First-principles data

[r²SCAN] quartz (silica) in P3₂21, trigonal, Ge_{Si}–Naᵢ complex, net spin 0 μB at charge +1 and 1 μB at charge 0, in a metastable form at charge 0 (remark: one charge is never the lowest (negative U)): mass-weighted displacement ΔQ between the charge states (+1/0) = 5.01 amu^½ Å, largest displacement of an atom between the charge states (+1/0) = 0.45 Å
[RPBE//rev-vdW-DF2] ScCl₃ adsorbed on the CH₃-precovered (8.6 nm⁻²), Al/Sc-terminated Al₃Sc(111) surface, 1.16 nm² cell (remark: the same calculation in rev-vdW-DF2 missed its lab check on clean surfaces; the layer rearranges into a higher form than its reference, and a lower one may exist): adsorption energy (negative if bound) = -0.82 eV
[RPBE on rescaled rev-vdW-DF2 geometries] inward diffusion of B at the Ni-terminated δ-Ni₂Si(100) surface, axes b < a < c, 1.9 B atoms/nm², from its most stable site up to 2.15 Å deep to that 2.15 to 4.3 Å deep (remark: not checked against measurements; a whole plane shifted sideways, so it may depend on the slab's size): overall barrier (without zero-point energy) = 1.96 eV
[CCSD(T)//ωB97X-D3(BJ)] the gas-phase protolysis YCl3 + HN(CH3)2 → Y(N(CH3)2)Cl2 + HCl (remark: the same calculation in ωB97M-V missed its lab check on transition metals' reaction enthalpies): reaction enthalpy at 298 K = 102.2 kJ/mol
[r²SCAN] a-In–Ga–Zn–O with cation ratio In:Ga:Zn = 3:1:2, Ga atom (bonded to 4 O; 3.42 Å from the defect) at interstitial H (charge +1; as a hydroxyl; nearest metals Zn at 2.4 Å, Zn at 2.5 Å, Zn at 2.7 Å, Zn at 2.8 Å and Ga at 3.1 Å) (remark: not checked against measurements; a learned potential made the glass; without the cell's charged background, about 0.2 eV higher per unit of positive charge; with the core hole its sign may differ): initial-state Ga 1s binding-energy shift (relative to its element's mean in the defect-free film) = -0.01 eV, initial-state Ga 1s binding-energy shift (relative to the same atom without the defect) = 0.19 eV
[rev-vdW-DF2] bare CoSi2(111), ending in a Si-Co-Si trilayer, ordered monolayer of the phosphonic acid C18H39O3P (R-PO(OH)2 → RPO3H* + ½ H2, R = octadecyl) (remark: this kind of calculation missed its lab check; at one density or more, a proton has passed between the heads, so the equation gives their average form; at one density or more, includes a rearrangement of the surface): packing density with the lowest energy per molecule (out of 3.28 and 4.1) = 4.10 molecules/nm²
[HSE06 on r2SCAN geometries] extra Mo atom in low-density amorphous SiO₂, mean over cells' lowest sites (remark: not checked against measurements; the glass is a bond-switching model): transition level above valence band (+2/+1) = 3.14 eV, transition level above valence band (+1/0) = 4.60 eV
[HSE06 ΔSCF on r2SCAN+rVV10 geometries] hydroxylated (111) surface of bixbyite-type In₂O₃ with a bridging OH coverage of 3.4 nm⁻², C atom (in C5H5Mg; bonded to H, 2 C and Mg; one of 5 alike) of the adsorbed product of the step O-H* + MgCp2 → O-Mg(C5H5)* + CpH, coverage 0.56 per nm² (remark: not checked against measurements; the product may have lower forms): core-level C 1s binding-energy shift (relative to C bonded to H, 2 C and Mg in gaseous MgCp2) = -1.43 eV
[r2SCAN molecular dynamics] (2×1)-reconstructed silicon (100) surface with one chlorine atom bonded to each dimer atom, one impact of a neutral 25 eV He atom, incident along the normal, aimed at a point 0.1 Å from the highest Si atom, on a line that passes 0.75 Å from Cl 1.9 Å above the top and 0.10 Å from Si at the top, slab at 0 K, at the moment of the greatest force on the projectile (remark: one trajectory, not a mean): force on the projectile = 42.5 eV/Å, distance from the projectile to the nearest Si atom = 0.93 Å, depth of the projectile (below the host's highest atom, negative above it) = 0.13 Å, kinetic energy of the projectile = 0.61 eV
[r2SCAN on HSE06 geometries] bixbyite yttrium oxide, Ni_{Y}, charge -1, spin 1, on the Y site with 6 O at a mean 2.28 Å, about S6 symmetry, nucleus: O with 3 Y at 2.22 to 2.29 Å and 1 Ni at 2.24 Å, 2.24 Å from the atom with the most spin, mean of 6 alike (remark: in a test radical the isotropic part was over 25% off the all-electron value): isotropic ¹⁷O hyperfine coupling a = -15.3 MHz, axial ¹⁷O hyperfine coupling b (A∥ = a + 2b) = -4.33 MHz
[r²SCAN] a-In–Ga–Zn–O with cation ratio In:Ga:Zn = 5:1:3, In atom (bonded to 4 O; to 5 O without the defect; 2.02 Å from the defect) at an O vacancy (charge 0; the missing O was bonded to 2 In and 2 Zn; nearest metals Zn at 1.6 Å, Zn at 1.7 Å, In at 2.0 Å, In at 2.3 Å and Ga at 3.3 Å) (remark: not checked against measurements; a learned potential made the glass; the structure isn't a minimum in HSE06; with the core hole its sign may differ): initial-state In 1s binding-energy shift (relative to its element's mean in the defect-free film) = 0.72 eV, initial-state In 1s binding-energy shift (relative to the same atom without the defect) = 0.40 eV
[HSE06] monoclinic zirconia in P2₁/c, monoclinic, Os_{Zr}, charge +3, spin 1/2, about C1 symmetry, nucleus: O with 1 Os at 1.94 Å and 3 Zr at 2.25 to 2.41 Å, 1.94 Å from the atom with the most spin: net p spin on the atom (in its PAW sphere) = 0.032 electrons
[HSE06 on r2SCAN geometries] a-In–Ga–Zn–O with cation ratio In:Ga:Zn = 2:1:3, In atom (bonded to 5 O at 2.09 to 2.25 Å), defect-free, quenched sample 6 (remark: such values missed their lab check, which had only other elements; a learned potential made the glass): quadrupole coupling C_Q of ¹¹⁵In = 128 MHz
[HSE06 (relaxed in HSE06)] Cl on O's site in amorphous Ga2O3, at an O site originally bonded to Ga at 1.90 Å, Ga at 1.90 Å, Ga at 1.98 Å (remark: a learned potential made the glass; not checked against measurements; one site in one model): Fermi level, counted upwards from the conduction band minimum, at which the ion takes two electrons and parts into a neutral O vacancy and a distant ion (charge +1) = -0.23 eV
[transition-state theory on r2SCAN+rVV10] monoclinic HfO₂(-111) hydroxylated to 2.3 terminal OH/nm² and 2.3 bridging OH/nm², reaction O-H* + SiH3Me → O-SiH2Me* + H2 (first ligand exchange), 1.31 nm² cell (remark: this method missed its lab check on barriers): log10 of the rate of crossing the barrier in s⁻¹ (from the gas at 1 Torr, per free site, 100 °C) = -0.8, log10 of the rate of crossing the barrier in s⁻¹ (from the gas at 1 Torr, per free site, 200 °C) = -0.3, log10 of the rate of crossing the barrier in s⁻¹ (from the gas at 1 Torr, per free site, 300 °C) = 0.1, log10 of the rate of crossing the barrier in s⁻¹ (from the gas at 1 Torr, per free site, 400 °C) = 0.4, log10 of the rate constant of crossing the barrier in s⁻¹ (from the adsorbed state, 100 °C) = 2.5, log10 of the rate constant of crossing the barrier in s⁻¹ (from the adsorbed state, 200 °C) = 4.7
[ωB97M-V/SMD//B3LYP-D4 with no outer waters] aqueous species Hg(NH₂OH)(OH)(H₂O)₂⁺, distorted seesaw, singlet, ligand bound by 1 amine N, protonated at O on N; ligand, in any protonation state: hydroxylamine: intrinsic atomic orbital charge on Hg = 1.36 e, intrinsic atomic orbital charge on the NH2OH ligand = 0.25 e, mean intrinsic atomic orbital charge per water ligand = 0.02 e, intrinsic atomic orbital charge on the hydroxide ligand = -0.64 e, intrinsic atomic orbital charge on the most positive H = 0.430 e
[r²SCAN] single hydrogen atom at an oxygen vacancy site in amorphous In-Ga-Mg oxide, cation ratio In:Ga:Mg = 1:1:1, charge +1, with H bonded to Ga at 1.57 Å, Mg at 1.90 Å, and 2.54 Å from the nearest O (remark: a learned potential made the glass; this method's wavenumbers just missed their lab check): highest harmonic wavenumber of H = 1938 cm-1, Bader charge of H = -0.51 e
[r2SCAN+rVV10] β-Si₃N₄(0001) with a mixed termination of 6.0 NH and 6.0 F per nm², etch step (*N)SiF3 + H(g) → *N• + SiHF3(g) (H• breaking the last Si-N back bond, from the Si side; once the site has reacted with 2 HF), 1.50 nm² cell (remark: charges from the smooth valence density): Bader charge of the reacting Si atom at the transition state = 3.16 e, Bader charge of the reacting N atom at the transition state = -1.86 e, Bader charge of the reacting H atom at the transition state = -0.45 e
[rev-vdW-DF2] unmodified molybdenum (110), ordered monolayer of the thiol C7H8S (R-SH → RS* + ½ H2, R = benzyl), 4.09 molecules per nm², 2 per cell (remark: not checked against measurements): reaction energy per molecule (from the uncoated surface and the gas, negative if favourable) = -2.90 eV, reaction energy per area (from the uncoated surface and the gas, negative if favourable) = -11.8 eV/nm², work function of the uncoated surface = 4.84 eV
[rev-vdW-DF2] bare β-Mo2N(001), ordered monolayer of the carboxylic acid C9H18O2 (R-COOH → RCOO* + ½ H2, R = octyl), 3.69 molecules per nm², 2 per cell (remark: not checked against measurements; r2SCAN+rVV10's magnetism here may be an artefact; the uncoated surface has a lower, rebuilt form): reaction energy per molecule (from the uncoated surface and the gas, negative if favourable) = -2.90 eV, reaction energy per area (from the uncoated surface and the gas, negative if favourable) = -10.7 eV/nm²
[binary-encounter-Bethe (BEB) theory on G0W0 levels//ωB97X-D3(BJ)] gaseous Ge2H4, name: digermene (remark: not checked against measurements): electron energy at the peak of the ionization cross section = 51 eV
[LAK on r2SCAN geometries] amorphous In-Ga oxide (In:Ga = 1:5), O atom (bonded to 1 In and 2 Ga; 3.89 Å from the defect) at an O vacancy with two H 3.9 and 4.1 Å away (charge 0; as two H on metals; the missing O was bonded to 3 Ga; the metals nearest to the vacant site are Ga at 2.1 Å, Ga at 2.1 Å, Ga at 2.8 Å, Ga at 2.9 Å and Ga at 2.9 Å) (remark: such values missed their lab check; a learned potential made the glass; includes a lasting rearrangement of the glass): quadrupole coupling C_Q of ¹⁷O = 5.83 MHz
[r2SCAN ΔSCF on r2SCAN+rVV10 geometries] clean (10-10)-oriented AlN surface, O atom (in C12H10Co2O6; bonded to C; 4.1 Å above the adsorbate-free surface's top heavy atom) of reacted dicobalt hexacarbonyl tert-butylacetylene (rearranged), coverage 0.59 per nm² (remark: not checked against measurements; other products may be lower; less sure, as electrons probably drifted into a level that the hole pulls down): core-level O 1s binding-energy shift (relative to O bonded to C in gaseous CCTBA) = -0.62 eV, final-state (screening) part of the O 1s shift (relative to O bonded to C in gaseous CCTBA) = -1.00 eV
[BEEF-vdW on rev-vdW-DF2 geometries] bare Ir(111), ordered monolayer of the carboxylic acid C7H5F9O2 (R-COOH → RCOO* + ½ H2, R = 1H,1H,2H,2H-perfluorohexyl), 2.62 molecules per nm², 1 per cell (remark: this kind of calculation missed its lab check; such changes were mostly too negative): change in work function on coating = -1.09 eV
[TASK on r2SCAN geometries] O-site-doped InGaZnO₄ (R3m, F/(F + O) = 1 at.%, N_F = 4.9×10²⁰ cm⁻³), crystal with Ga and Zn in separate layers, periodic array of neutral dopants, site beside 1 Ga and 3 Zn, at the undoped r2SCAN lattice, site symmetry 3m, no spin-orbit coupling (remark: not checked against measurements; another form is close in energy, and other methods may prefer it): dopant scattering potential for electrons (rms matrix element times cell volume, between states 0.50 Å⁻¹ apart and 0.80 eV from the band edge) = 57 eV Å³
[DD-PBE0 on HSE06 geometries] 4H-silicon carbide, Mo_{Si}, 4H polytype, charge -1, spin 3/2, on the quasi-cubic site of Si, about Cs symmetry, nucleus: Si with 4 C at 1.85 to 1.89 Å, 3.11 Å from the atom with the most spin, mean of 2 alike: net spin on the atom (in its Voronoi cell) = 0.033 electrons
[r²SCAN] excess boron atom in a-Ti₃₅Si₂₂N₄₃, mean over cells, without zero-point energy (remark: not checked against measurements; a most stable site has a host atom moved to another place, and a lower one may have been missed; a learned potential made the glass): solution energy at the most stable site (per atom, from α-rhombohedral B) = -0.29 eV
[rev-vdW-DF2] unmodified cobalt (0001), ordered monolayer of the sulfonic acid C10H5F17O3S (R-SO3H → RSO3* + ½ H2, R = 1H,1H,2H,2H-perfluorodecyl), 3.17 molecules per nm², 1 per cell (remark: this kind of calculation missed its lab check; such tilts were far too large): tilt of the tails from the surface normal = 40 degrees
[HSE06+D3(BJ)] a Se vacancy with added F near the interface of amorphous HfO2 on monolayer WSe2, 1.6 Å into the monolayer WSe2 from interface 1 (remark: one site in one model; its depth differs with its charge): net spin moment (charge state -3) = 0.00 μB, length of the F atom's shortest bond, to Hf (charge state -3) = 1.916 Å, intrinsic atomic orbital (IAO) charge of the F atom (charge state -3) = -0.51 e
[r2SCAN with half a core hole] a-In–Ga–Zn–O with cation ratio In:Ga:Zn = 1:3:2, O atom (neighbours Ga at 1.84 Å (which has 4 O), Ga at 2.08 Å (5 O), In at 2.18 Å (6 O)), defect-free, quenched sample 6, 1 eV broadening, energy scale calibrated to ZnO's measured peak (remark: not checked against measurements; a learned potential made the glass): peak cross-section of the O K-edge absorption (1st of 2 peaks) = 1.28 Mb, peak cross-section of the O K-edge absorption (2nd of 2 peaks) = 0.89 Mb
[r2SCAN+rVV10//rev-vdW-DF2] reaction Rh(cod)(Cp)* → Rh(Cp)* + cod* on Rh(111) precovered with 5.1 H per nm², 1.57 nm² cell, cod: 1,5-cyclooctadiene (remark: the same calculation in rev-vdW-DF2 missed its lab check on clean surfaces' barriers; DFT didn't follow the whole path; the slab's lower magnetic state isn't used): activation barrier from the adsorbed reactant = 1.72 eV
[HSE06 on r2SCAN geometries] a-InGaO (In:Ga = 1:2), O atom (bonded to 1 In and 2 Ga at 1.79 to 2.10 Å), defect-free, quenched sample 6 (remark: such values missed their lab check; a learned potential made the glass; the sign means little, as η is near 1): quadrupole coupling C_Q of ¹⁷O = 4.79 MHz